r2SCAN run on GaNbO4 [Pnc2] finished: calculated density = 5.90 g/cc, energy above the lowest-energy combination of other phases = 22 meV atom⁻¹, cohesive energy (E_coh) = 5.98 eV atom⁻¹
r²SCAN+U run on MnNbF6 [Fm-3m] finished: calculated density = 3.17 g/cc, energy above the lowest-energy combination of other phases = 7 meV atom⁻¹
r²SCAN+D3 run on PH2Cl3 [P1] finished: calculated density = 1.79 g/cc
r²SCAN+rVV10 run on Li2CO3 [Cm] finished: calculated density = 2.16 g/cc, cohesive energy (E_coh) = 5.29 eV atom⁻¹; vs experimental value: Li2CO3 (C2/c): density 2.11 g/cm³ (273 K)